Formula & Space group & Case & Method & Remark & Result \\
\hline
Ag$_{2}$Zn$_{3}$F$_{8}$ & C2/m & - & r2SCAN & - & rms displacement u$_{rms}$ of F along [100] at T = 298 K 0.172 Å; rms displacement u$_{rms}$ of F along [010] at T = 298 K 0.145 Å; rms displacement of F along c at 298 K 0.150 Å \\
fluorite-type SrF$_{2}$ & - & - & r2SCAN & - & fixed-lattice dE_VBM/dT at room temperature 1.26 meV/K; VBM ZPR (fixed lattice) 467 meV; VB edge energy shift ΔE$_{v}$ at room temperature excluding lattice expansion 689 meV \\
RbCuC$_{2}$ & P4$_{2}$/mmc & conduction electrons & r²SCAN + SOC & - & Seebeck coefficient at 600 K and a carrier concentration of 1e+18 cm⁻³ -549 μV/K; Seebeck coefficient at 600 K and a carrier concentration of 1e+19 cm⁻³ -358 μV/K; Seebeck coefficient at 600 K and a carrier concentration of 1e+20 cm⁻³ -207 μV/K; Seebeck coefficient at 600 K and a carrier concentration of 1e+21 cm⁻³ -81 μV/K \\
CaMg$_{6}$VO$_{8}$ & P4/mmm & absolute temperature 600 K & r²SCAN+U & - & lattice thermal conductivity 8.8 W/m·K; phonon thermal conductivity of the isotopically pure crystal 8.8 W/m·K; lattice contribution to the thermal conductivity with 100 nm grains 5.8 W/m·K; thermal diffusivity α (lattice only) 2.3 mm²/s; isochoric heat capacity Cv 3.84 MJ/(m³ K); heat-capacity-weighted anharmonic linewidth (% of frequency) 4.0 \\
Ca$_{6}$P$_{3}$N & R$\bar{3}$ & absolute temperature 600 K & r²SCAN+rVV10 & - & 50% quantile of the κ$_{L}$-weighted phonon frequency distribution for a 100 nm grain size 54 cm^-1; 90% quantile of the κ$_{L}$-weighted phonon frequency distribution for a 100 nm grain size 161 cm^-1 \\
WO$_{3}$ & Pnma & conduction electrons & HSE06 + SOC & - & maximum S²σ/τ at room temperature 32 ×10¹⁰ W/(m K² s); maximum S²σ/τ at 600 K 73 ×10¹⁰ W/(m K² s); maximum S²σ/τ at 900 K 110 ×10¹⁰ W/(m K² s) \\
BaMnPF & P4/nmm & - & r2SCAN & - & F$_{vib}$(50 K) 34 meV/atom; F$_{vib}$(100 K) 31 meV/atom; F$_{vib}$(200 K) 14 meV/atom; F$_{vib}$(298 K) -13 meV/atom; F$_{vib}$(600 K) -140 meV/atom; F$_{vib}$(1000 K) -367 meV/atom \\
La$_{3}$MnGaS$_{7}$ & P6$_{3}$ & - & r²SCAN and HSE06 & - & frequency of the strongest IR mode 195 cm^-1; band strength A of the most intense IR absorption 908 km/mol; total infrared intensity 5991 km/mol; highest infrared-active longitudinal optical mode frequency 393 cm^-1 \\
TlAlF$_{4}$ & C2/c & conduction electrons & HSE06 + SOC & - & maximum S²σ/τ at room temperature 15 ×10¹⁰ W/(m K² s); maximum S²σ/τ at 600 K 35 ×10¹⁰ W/(m K² s); maximum S²σ/τ at 900 K 59 ×10¹⁰ W/(m K² s) \\
Na2ZnGe & Cmcm & holes & r²SCAN + SOC & The undoped crystal's own electrons and holes change the coefficient by 10 μV/K or more up to 10²⁰ per cm³ at 300 K, up to 10²⁰ at 600 K and up to 10²⁰ at 900 K, and the second set's often at heavier doping and lower temperature too. Those values, of which some even have their sign reversed, hang on the overlap, and on giving electrons and holes the same relaxation time. r2SCAN can close a real gap. HSE06 gives these bands no gap & Seebeck coefficient at 600 K and a carrier concentration of 1e+18 cm⁻³ -48 μV/K; Seebeck coefficient at 600 K and a carrier concentration of 1e+19 cm⁻³ -45 μV/K; Seebeck coefficient at 600 K and a carrier concentration of 1e+20 cm⁻³ -11 μV/K; Seebeck coefficient at 600 K and a carrier concentration of 1e+21 cm⁻³ 56 μV/K \\
brannerite-type MgV2O6 & C2/m & at 600 K & r²SCAN+rVV10 & - & median v$_{g}$ of heat-carrying phonons along the direction of lowest κ 1.9 km s⁻¹; κ-weighted median phonon lifetime for transport along the least conductive direction 1.2 ps \\
AgHg$_{2}$BSe$_{4}$ & I$\bar{4}$ & - & HSE06 + SOC & - & intrinsic carrier conc. (T = 300 K) 1.8e+13 per cm³; intrinsic carrier conc. (T = 600 K) 2.6e+16 per cm³; intrinsic carrier conc. (T = 900 K) 4.6e+17 per cm³ \\